Computed values

According to GGA-PBEsol, half-Heusler VCoGe has a Voigt–Reuss–Hill shear modulus of 95.84 GPa, a Young's modulus E in the Hill approximation of 247.4 GPa, a stiffness matrix element C11 of 318.9 GPa, a stiffness matrix element C12 of 135.8 GPa and a stiffness matrix element C44 of 98.82 GPa.
At the PET-OMAD-S (machine-learned potential) level, Ag1 Al2 Cu1 S4 in I-4 shows a Voigt–Reuss–Hill shear modulus of 24.50 GPa, a Young's modulus E in the Hill approximation of 66.69 GPa, a stiffness matrix element C11 of 100.6 GPa, a stiffness matrix element C12 of 70.82 GPa, a stiffness matrix element C13 of 68.89 GPa and a stiffness matrix element C33 of 100.8 GPa.
According to MACE-MPA-0 (machine-learned potential), RhIrNi2Al4 in Pmm2 has a Voigt–Reuss–Hill shear modulus of 78.52 GPa, a Young's modulus E in the Hill approximation of 207.7 GPa, a Poisson's ratio (Hill) of 0.322, an isotropic aggregate VP of 5.979 km/s, a S-wave velocity of the polycrystalline material of 3.062 km/s and a ΘD (elastic) of 435.4 K.
According to PET-OMAD-S (machine-learned potential), rock-salt calcium telluride has a Voigt–Reuss–Hill shear modulus of 25.65 GPa, a Young's modulus E in the Hill approximation of 63.93 GPa, a stiffness matrix element C11 of 95.42 GPa, a stiffness matrix element C12 of 15.30 GPa, a stiffness matrix element C44 of 18.88 GPa and a Poisson's ratio (Hill) of 0.246.
According to GGA-PBEsol, Mg1 Pb2 Se4 Sn1 in P2/m has a Voigt–Reuss–Hill shear modulus of 29.07 GPa, a Young's modulus E in the Hill approximation of 74.36 GPa, a Poisson's ratio (Hill) of 0.279, an isotropic aggregate VP of 3.684 km/s, a S-wave velocity of the polycrystalline material of 2.039 km/s and a ΘD (elastic) of 228.5 K.
According to MACE-MPA-0 (machine-learned potential), Ga1 In1 Na2 S4 in I-4 has a Voigt–Reuss–Hill shear modulus of 12.24 GPa, a Young's modulus E in the Hill approximation of 32.69 GPa, a stiffness matrix element C11 of 62.51 GPa, a stiffness matrix element C12 of 24.72 GPa, a stiffness matrix element C13 of 30.14 GPa and a stiffness matrix element C33 of 30.14 GPa.
At the PET-OMAD-S (machine-learned potential) level, Cu2AgVTe4 in P-42m shows a Voigt–Reuss–Hill shear modulus of 12.15 GPa, a Young's modulus E in the Hill approximation of 31.33 GPa, a highest Gamma-point phonon wavenumber of the calculated cell of 278.2 cm-1, a Poisson's ratio (Hill) of 0.289, an isotropic aggregate VP of 2.569 km/s and a S-wave velocity of the polycrystalline material of 1.399 km/s.
According to PET-MAD-S 1.6 (machine-learned potential), Ge1 Na2 Pb1 Te4 in I-42m has a Voigt–Reuss–Hill shear modulus of 4.42 GPa, a Young's modulus E in the Hill approximation of 12.48 GPa, a highest Gamma-point phonon wavenumber of the calculated cell of 212.3 cm-1, a Poisson's ratio (Hill) of 0.411, an isotropic aggregate VP of 2.296 km/s and a S-wave velocity of the polycrystalline material of 0.892 km/s.
According to GGA-PBEsol, Cs2KLa3Te5Se in P1 has a Voigt–Reuss–Hill shear modulus of 14.58 GPa, a Young's modulus E in the Hill approximation of 37.04 GPa, a highest Gamma-point phonon wavenumber of the calculated cell of 146.8 cm-1, an excess enthalpy over a mechanical mixture of C2/m Cs2KLa3Te6 and C2/m Cs2KLa3Se6 of 3.664 meV per atom, a Poisson's ratio (Hill) of 0.270 and an isotropic aggregate VP of 3.033 km/s.
According to r²SCAN, chalcopyrite CuBSe2 has a Voigt–Reuss–Hill shear modulus of 54.38 GPa, a Young's modulus E in the Hill approximation of 137.7 GPa, a stiffness matrix element C11 of 151.2 GPa, a stiffness matrix element C12 of 69.37 GPa, a stiffness matrix element C13 of 75.15 GPa and a stiffness matrix element C33 of 139.7 GPa.
According to GGA-PBEsol, CdSn3S4 in P4/mmm has a Voigt–Reuss–Hill shear modulus of 28.77 GPa, a Young's modulus E in the Hill approximation of 74.87 GPa, a stiffness matrix element C11 of 98.20 GPa, a stiffness matrix element C12 of 61.62 GPa, a stiffness matrix element C13 of 24.28 GPa and a stiffness matrix element C33 of 148.1 GPa.
At the GGA-PBEsol level, Ag1 Al1 O1 S3 Zn2 in Cm shows a Voigt–Reuss–Hill shear modulus of 27.09 GPa, a Young's modulus E in the Hill approximation of 73.21 GPa, a highest Gamma-point phonon wavenumber of the calculated cell of 670.0 cm-1, an excess enthalpy over a mechanical mixture of I-42m AgZn2AlS4 and I-42m AgZn2AlO4 of 35.58 meV per atom, a Poisson's ratio (Hill) of 0.351 and an isotropic aggregate VP of 5.163 km/s.
At the PET-OMat-S (machine-learned potential) level, In2Ga2AlAs5 in I-4m2 shows a Voigt–Reuss–Hill shear modulus of 31.24 GPa, a Young's modulus E in the Hill approximation of 78.94 GPa, a stiffness matrix element C11 of 103.7 GPa, a stiffness matrix element C12 of 21.98 GPa, a stiffness matrix element C13 of 41.52 GPa and a stiffness matrix element C33 of 83.40 GPa.
At the SevenNet-l3i5 (machine-learned potential) level, Ir5 Ru3 in P4/mmm shows a Voigt–Reuss–Hill shear modulus of 124.8 GPa, a Young's modulus E in the Hill approximation of 333.8 GPa, a stiffness matrix element C11 of 536.5 GPa, a stiffness matrix element C12 of 207.0 GPa, a stiffness matrix element C13 of 288.2 GPa and a stiffness matrix element C33 of 437.2 GPa.
At the PET-OMat-S (machine-learned potential) level, Rh3 Sc2 Ti1 in P4/mmm shows a Voigt–Reuss–Hill shear modulus of 40.77 GPa, a Young's modulus E in the Hill approximation of 111.7 GPa, a stiffness matrix element C11 of 184.0 GPa, a stiffness matrix element C12 of 120.2 GPa, a stiffness matrix element C13 of 127.7 GPa and a stiffness matrix element C33 of 172.1 GPa.
At the PET-OMat-S (machine-learned potential) level, B2 Ge1 Mg1 O6 in R-3 shows a Voigt–Reuss–Hill shear modulus of 97.81 GPa, a Young's modulus E in the Hill approximation of 240.4 GPa, a stiffness matrix element C11 of 375.9 GPa, a stiffness matrix element C12 of 107.0 GPa, a stiffness matrix element C13 of 50.09 GPa and a stiffness matrix element C33 of 223.9 GPa.